At the PET-MAD-S 1.6+D3(BJ) (machine-learned potential) level, monoclinic Sc5InN6 (C2/m, #12) shows a compression modulus of 199 GPa.
At the MACE-MPA-0 (machine-learned potential) level, Zr2InC MAX phase (-1.5% biaxial strain in the (0001) plane) shows a volume per atom of 18.0 Å³ per atom.